DFT results

At the r2SCAN+D3(BJ) level, a 2D form of HfTiSSe₃ in Pm (3 layers) shows a cleaving energy of 0.40 J m-2.
According to r2SCAN+D3(BJ), a 2D form of ZnPS₃ in P1̄ (2 layers) has a cleaving energy of 0.29 J m-2.
At the rVV10 level, a 2D form of ZrNbSe₄ in P2/m (2 layers) shows a cleaving energy of 0.48 J m-2.
According to r2SCAN+D4, a sheet of AuF2 in Cmce (4 layers) has a cleaving energy of 0.39 J m-2.
According to vdW-DF2, a sheet of NbSn2PtS8 in P2/m (1 layer) has a cleaving energy of 0.27 J m-2.
At the r2SCAN+D3(BJ) level, a sheet of Sb2STe2 in R-3m (1 layer) shows a cleaving energy of 0.33 J m-2.
According to r2SCAN+D3(BJ), a sheet of Sc2BiSbTe6 in Pm (2 layers) has a cleaving energy of 0.48 J m-2.
According to rVV10, a 2D form of MgSn₂O₃ in Pmm2 (1 layer) has a cleaving energy of 0.37 J m-2.
According to r2SCAN+D4, a sheet of Ga2Te5 in C2/m (2 layers) has a cleaving energy of 0.27 J m-2.
According to PET-MAD-S 1.6+D3(BJ) (machine-learned potential), a 2D form of InSbSe₃ in P3m1 (2 layers) has a cleaving energy of 0.38 J m-2.
According to rVV10, a 2D form of ordered HfS₀.₅Te₁.₅ in C2/m (2 layers) has a cleaving energy of 0.34 J m-2.
According to r2SCAN+D3(BJ), a sheet of CBiO3 in R-3m (1 layer) has a cleaving energy of 0.41 J m-2.
According to r2SCAN+D3(BJ), a sheet of NbW3S7Se in Cm (2 layers) has a cleaving energy of 0.50 J m-2.
At the r2SCAN+rVV10 level, a 2D form of HgGaTeI in P3m1 (1 layer) shows a cleaving energy of 0.24 J m-2.
At the r2SCAN+rVV10 level, a 2D form of Bi₂Sb₄S₄Te₅ in Cm (2 layers) shows a cleaving energy of 0.29 J m-2.
According to rVV10, a 2D form of ZrSn₂S₆ in P3̄1m (2 layers) has a cleaving energy of 0.33 J m-2.
According to HSE06+D3, a 2D form of BSe in R3m (2 layers) has a cleaving energy of 0.23 J m-2.
According to r2SCAN+D3(BJ), a sheet of Hf2TaS3Se3 in R3 (1 layer) has a cleaving energy of 0.39 J m-2.
At the PET-OMAD-S+D3(BJ) (machine-learned potential) level, a 2D form of ordered GaTe₀.₃₇₅Se₀.₆₂₅ in Cm (2 layers) shows a cleaving energy of 0.50 J m-2.
According to rVV10, a sheet of NbS2F2 in P-1 (2 layers) has a cleaving energy of 0.33 J m-2.
At the rVV10 level, a 2D form of PbGeI₄ in C2/m (1 layer) shows a cleaving energy of 0.26 J m-2.
According to PET-MAD-S 1.6+D3(BJ) (machine-learned potential), a 2D form of alpha-ZrI₂ in P2₁/m (1 layer) has a cleaving energy of 0.28 J m-2.
At the r2SCAN+rVV10 level, a sheet of Sn4GeS5Se5 in Cm (1 layer) shows a cleaving energy of 0.28 J m-2.
At the PET-OMAD-S+D3(BJ) (machine-learned potential) level, a 2D form of Y₂CI₂ in R3̄m (1 layer) shows a cleaving energy of 0.52 J m-2.
At the r2SCAN+rVV10 level, a sheet of CoPtSe4 in P2/m (2 layers) shows a cleaving energy of 0.72 J m-2.
At the rVV10 level, a 2D form of PbI₂ in P3m1 (2 layers) shows a cleaving energy of 0.26 J m-2.
According to r2SCAN+rVV10, a 2D form of TaFeTe₂ in P3m1 (2 layers) has a cleaving energy of 0.36 J m-2.
According to HSE06+D3, a 2D form of In₂S₃ in Cm (1 layer) has a cleaving energy of 0.22 J m-2.
At the rev-vdW-DF2 level, a sheet of Nb2CSe2 in R-3m (2 layers) shows a cleaving energy of 0.45 J m-2.
According to MACE-MPA-0+D3(BJ) (machine-learned potential), a sheet of HfPt3S8 in C2/m (2 layers) has a cleaving energy of 0.56 J m-2.
According to rVV10, a 2D form of GeAsSe in C2/m (3 layers) has a cleaving energy of 0.46 J m-2.
According to PBEsol+D3, a 2D form of 2H-SnS₂ (2 layers) has a cleaving energy of 0.43 J m-2.